Computed values

## Pt$_{3}$AlPb$_{2}$I$_{2}$ in #44
PET-OMat-S (machine-learned potential) results
remark: doubtful: it includes the strain energy of another functional's geometry
ΔE$_{f}$: -0.20 eV atom⁻¹

## Sn2Si3C4Ge in P3m1
rev-vdW-DF2 results
unit-cell edge length a: 3.168 angstrom
unit cell dimension c: 16.80 angstrom
ρ$_{calc}$: 5.030 g/cm³
mean NN distance: 2.042 angstrom
shortest Si–X distance (X in the first shell): 1.857 angstrom
maximum distance from Si to its first-shell neighbors: 1.929 angstrom

## ordered Cd$_{0.5}$Zn$_{0.5}$S in #156
GGA-PBE results
ΔE$_{f}$: -0.69 eV atom⁻¹

## ordered Ge$_{0.5}$Si$_{0.5}$C in #156
GGA-PBE results
mean clamped-ion dielectric constant: 7.412
zero-frequency electronic refractive index (directional average): 2.723
optical birefringence (extraordinary minus ordinary): 0.082

## TaWS$_{2}$Te$_{2}$, two-dimensional (2D) nanosheet
r2SCAN+rVV10 results
remark: doubtful
WF: 5.67 eV

## Ni4GeSi3 in Pm
DFT-LDA results
remark: doubtful: it includes the strain energy of another functional's geometry
ΔE$_{f}$: -0.53 eV atom⁻¹

## ordered Ga$_{0.5}$Al$_{0.5}$N in #187
GGA-PBE results
ΔE$_{f}$: -0.85 eV atom⁻¹

## AgGaO$_{2}$ in #123
DFT-LDA results
ΔE$_{f}$: -1.00 eV atom⁻¹

## Hg2ZnTe3 in C2
DFT-LDA results
remark: doubtful
directionally averaged hole effective mass (harmonic mean): 0.501 m0

## LiMg$_{6}$InO$_{8}$ in #123, +1.5% isotropic strain within the (110) plane
GGA-PBE results
(110) out-of-plane strain: -0.660 %

## SiO$_{2}$ in #46, (001) biaxial strain, ε$_{∥}$ = +1.6%, ε$_{⊥}$ = 0
HSE06@PBE results
calculated band gap: 7.39 eV
expt.: unstrained SiO2 (amorphous, fused silica): band gap = 9.0 eV (298 K)

## VWO$_{5}$ in #31, ferromagnetic (001) planes stacked antiferromagnetically
PBE+U results
remark: doubtful: it includes the strain energy of another functional's geometry
total energy referenced to the ferromagnetically initialised calculation: -1.40 meV per V atom

## Sb$_{2}$Te$_{3}$, two-dimensional (2D) nanosheet, +2% equibiaxial in-plane strain
HSE06@PBE results
calculated smallest direct gap: 1.185 eV

## 2H-SnS2 in P-3m1, +1% biaxial strain in the (0001) plane
PBE+D3(BJ) results
E(ε) − E(0): 2.030 meV atom⁻¹
direction-averaged in-plane stress σ$_{ip}$ (positive for tension): 1.440 GPa

## CdS in P63mc
PBE0@PBE results
calculated smallest direct gap: 2.607 eV
expt.: CdS (sphalerite, F-43m): band gap = 2.42 eV (298 K)

## zinc blende InP, uniaxial strain ∥ [110]: -0.5%
GFN1-xTB (tight binding) results
E(ε) − E(0): 0.142 meV atom⁻¹
σ (uniaxial, tension positive): -0.359 GPa